{"formula": "rhombohedral erbium oxyfluoride", "xc": "DFT (PBEsol)", "largest spin moment on one atom [μB]": 2.868}